Calculated properties

Q: What does r2SCAN on HSE06 geometries give for a C–F defect pair (CO–FO) in monoclinic HfO2 (P21/c, monoclinic) (charge +2, spin 1/2, on the O site with 3 Hf at a mean 2.08 Å and the O site with 3 Hf at a mean 2.08 Å, about C1 symmetry, nucleus: O with 4 Hf at 2.09 to 2.23 Å, 2.68 Å from the atom with the most spin)?
A: The quadrupole coupling eQVzz/h of ¹⁷O is -0.90 MHz and the net spin on the atom (in its Voronoi cell) is 0.015 electrons.

Q: What does PBEsol on HSE06 geometries give for an Ag dopant on a Si site (AgSi) in α-quartz SiO2 (P3221, trigonal) (charge -2, spin 1/2, about C2 symmetry, nucleus: O with 1 Si at 1.56 Å and 1 Ag at 1.99 Å, 1.99 Å from the atom with the most spin, mean of 2 alike) (remark: the sign means little, as η is near 1)?
A: The quadrupole coupling eQVzz/h of ¹⁷O is -3.55 MHz.

Task: estimate the DD-PBE0 on HSE06 geometries result for a Ge dopant on a Zr site (GeZr) in m-ZrO2 (charge +1, spin 1/2, about C1 symmetry, nucleus: O with 4 Zr at 2.15 to 2.29 Å, 2.53 Å from the atom with the most spin) (remark: the sign means little, as η is near 1).
Answer: quadrupole coupling eQVzz/h of ¹⁷O -0.59 MHz

Task: estimate the r2SCAN on HSE06 geometries result for C on Al's site next to interstitial O in alpha-Al2O3 (R-3c) (charge +2, spin 1/2, about C1 symmetry, nucleus: O with 3 Al at 1.86 to 1.93 Å and 1 O at 2.08 Å, with the most spin).
Answer: quadrupole coupling eQVzz/h of ¹⁷O -10.8 MHz and net spin on the atom (in its Voronoi cell) 0.699 electrons

Task: estimate the HSE06 result for interstitial O in InGaZnO4 (P2/m) (Ga and Zn ordered in rows, charge +1, spin 1/2, about Cs symmetry, nucleus: O with 1 O at 1.31 Å, 1 Ga at 2.04 Å and 1 In at 2.31 Å, part of the defect and with the most spin) (remark: the state is in doubt; the sign means little, as η is near 1).
Answer: quadrupole coupling eQVzz/h of ¹⁷O -12.9 MHz and field-gradient asymmetry η 0.91

Task: estimate the DD-PBE0 on HSE06 geometries result for a Si antisite on the Hf site (SiHf) in zircon-type HfSiO4 (charge +2, spin 1, about C1 symmetry, nucleus: O with 1 Si at 1.64 Å and 2 Hf at 2.15 to 2.23 Å, 4.46 Å from the atom with the most spin) (remark: a lower, rearranged state exists; the sign means little, as η is near 1).
Answer: quadrupole coupling eQVzz/h of ¹⁷O 2.10 MHz

Q: What does r2SCAN on HSE06 geometries give for Ga on Zn's site next to a vacancy of Zn in wurtzite ZnO (P63mc) (charge +1, spin 1, about Cs symmetry, nucleus: O with 4 Zn at 1.95 to 1.99 Å, 3.02 Å from the atom with the most spin, mean of 2 alike)?
A: The quadrupole coupling eQVzz/h of ¹⁷O is -0.74 MHz and the net spin on the atom (in its Voronoi cell) is 0.048 electrons.

Q: What does r2SCAN on HSE06 geometries give for a Mg dopant on a Ti site (MgTi) in rutile TiO2 (P42/mnm, tetragonal) (charge -1, spin 1/2, about Cs symmetry, nucleus: O with 3 Ti at 1.93 to 2.01 Å, 2.76 Å from the atom with the most spin, mean of 2 alike) (remark: this charge is never the stable one)?
A: The quadrupole coupling eQVzz/h of ¹⁷O is 1.42 MHz and the net spin on the atom (in its Voronoi cell) is 0.024 electrons.